Crystal; System; Functional; Remark; Result
two-atom system of uncharged Ar and Ru in free space; lowest electronic state found, relative to the separated-atom limit; scalar-relativistic CCSD(T); not checked against measurements; "potential energy of interaction with the atoms 2.4 Å apart 0.580 eV; potential energy of interaction with the atoms 2.6 Å apart 0.292 eV; potential energy of interaction with the atoms 2.8 Å apart 0.150 eV; potential energy of interaction with the atoms 3 Å apart 0.074 eV; potential energy of interaction with the atoms 3.25 Å apart 0.024 eV"
Mo-site Pd in free-standing 2H-MoTe2 single layer; -; HSE06; "the spin is unsure; may be a broken-symmetry spin state; such sites, shapes and spins missed their lab check"; "overall spin moment when the charge is +2 0.0 μ_B; overall spin moment when the charge is 0 2 μ_B"
an extra F atom in amorphous Mo2C; in one cell, at the highest saddle of the easiest endless path, with nearby atoms Mo 2.04, Mo 2.12, Mo 2.28, C 2.30, Mo 2.50, Mo 2.58 Å away, without zero-point energy; PBEsol on rescaled r²SCAN geometries; "not checked against measurements; a site's energy may be too low, if the glass itself settled; a most stable site has a host atom moved to another place, and a lower one may have been missed; for H in metallic glasses such barriers are mostly above the measured ones; a learned potential made the glass"; activation energy of the diffusion coefficient 2.27 eV
single Ir adatom on α-cristobalite SiO2(101) with 4.9 Cl per nm²; not reacted with the substrate; HSE06+D3(BJ)//r²SCAN+rVV10; "the same calculation in r2SCAN+rVV10 missed its lab check; rests on an intact structure that is metastable against reacting with the surface"; binding energy relative to the free atom (positive = bound) 1.55 eV